Ca4Ag3Au (space group #123) by r2SCAN => states at the Fermi level per eV per atom of its element (Ca 3d) 0.82, states at the Fermi level per eV per atom of its element (Ag 4d) 0.031, states at the Fermi level per eV per atom of its element (Au 5d) 0.049
WNi8Pt3 (space group #6) by r2SCAN => calculated band gap 0.00 eV
Mn12Fe17 (space group #217) by r2SCAN => field gradient Vzz (Mn) 3.28 ×10²¹ V/m², field gradient's asymmetry (Mn) 0.32, quadrupole coupling size (Mn) 26.2 MHz, highest NQR line (Mn) 7.71 MHz
K3Pu2SbTe6 (space group C2/m) by r2SCAN+rVV10 => hole mass (along b) 2.9 m_e, hole mass (at 16° from a) 3.6 m_e, hole mass (at 16° from the normal to the ab plane) 8.6 m_e
Sc8Ti (space group #139) by r2SCAN => colour CIELAB (L*) 75, colour CIELAB (a*) 1, colour CIELAB (b*) 4, colour CIELAB (C*) 5
Y2Rh5AgGe2 (space group P4/mbm) by r2SCAN => mean Bader basin volume (Y) 14.2 Å³, mean Bader basin volume (Rh) 19.2 Å³, mean Bader basin volume (Ag) 17.8 Å³, mean Bader basin volume (Ge) 13.4 Å³
MgNb2Rh3Bi3 (space group Cc) by r2SCAN => electron effective mass 0.76 m_e
Ir2GeSi (space group #31) by r2SCAN => interband ε2 (3 eV) 16, interband ε2 (5 eV) 12
TiRhCu (space group C2/c) by r2SCAN => interband ε2 (0.5 eV) 31, interband ε2 (0.75 eV) 35, interband ε2 (1 eV) 32, interband ε2 (1.25 eV) 24, interband ε2 (1.5 eV) 24, interband ε2 (2 eV) 29
ZnMn(SeO4)2 (space group #119) by HSE06 => calculated least direct gap 3.52 eV
LaMg2Co9 (space group #166) by r2SCAN => calculated band gap 0.00 eV
C13H19NO3 (space group #4) by r2SCAN+rVV10 => formation energy -0.23 eV/atom
LaZn2GaGe (space group #129) by r2SCAN (remark: metallic, and in good metals electrons carry most of the heat) => bulk over shear modulus 1.74, longitudinal sound speed 4.53 km/s, transverse sound speed 2.58 km/s, mean sound speed 2.87 km/s, Debye temperature 318 K, minimum lattice thermal conductivity 0.74 W/(m K)
La3Pt4Ga2 (space group C2/m) by r2SCAN => colour CIELAB (L*) 72, colour CIELAB (a*) 5, colour CIELAB (b*) 2, colour CIELAB (C*) 6
Er7Au2Te2 (space group #12) by r2SCAN => states at the Fermi level 0.55 per eV per atom
NaFeCoAs2 (space group #119) by r2SCAN => nearest neighbours (Co–As) 2.36 Å, nearest neighbours (Fe–As) 2.36 Å, nearest neighbours (Na–As) 3.23 Å